transition-state theory on ωB97M-V//r²SCAN+rVV10 run on a-Si₃N₄ with an areal density of 4.3 per nm² for NH₂ and 4.3 per nm² for NH, tricarbonyl(trimethylenemethane)ruthenium adsorbed on a full inhibitor layer of butylamine (bound by BuNH2 → C4H11N*; 1.7 per nm²), less one molecule per cell,, 1.16 nm² cell (remark: not checked against measurements; one patch of a glass that a learned potential made; the slab has a lower form; with estimated vibrations) finished: E_a(molecular desorption, 250 °C) in the Arrhenius rate law = 0.70 eV, log10 of the rate coefficient for molecular desorption in s⁻¹ at 150 °C = 9.2, log10 of the rate coefficient for molecular desorption in s⁻¹ at 250 °C = 10.8, log10 of the rate coefficient for molecular desorption in s⁻¹ at 350 °C = 11.9
transition-state theory on rev-vdW-DF2//r²SCAN+rVV10 run on methyl-terminated amorphous SiO₂ with residual OH (2.8 Si-CH₃ and 1.4 OH per nm²), a model of SiOCH, diethyl disulfide adsorbed, 1.45 nm² cell (remark: not checked against measurements; one patch of a glass that a learned potential made; the slab may have a lower form) finished: E_a(molecular desorption, 250 °C) in the Arrhenius rate law = 0.59 eV, log10 of the rate coefficient for molecular desorption in s⁻¹ at 150 °C = 10.0, log10 of the rate coefficient for molecular desorption in s⁻¹ at 250 °C = 11.4, log10 of the rate coefficient for molecular desorption in s⁻¹ at 350 °C = 12.3, log10 of the rate coefficient for molecular desorption in s⁻¹ at 450 °C = 12.9
transition-state theory on rev-vdW-DF2//r²SCAN+rVV10 run on bare Ru(0001) slab, acetone adsorbed, 1.01 nm² cell (remark: this method missed its lab check on desorption) finished: E_a(molecular desorption, 250 °C) in the Arrhenius rate law = 1.02 eV, log10 of the rate coefficient for molecular desorption in s⁻¹ at 150 °C = 6.4, log10 of the rate coefficient for molecular desorption in s⁻¹ at 250 °C = 8.8, log10 of the rate coefficient for molecular desorption in s⁻¹ at 350 °C = 10.3, log10 of the rate coefficient for molecular desorption in s⁻¹ at 450 °C = 11.4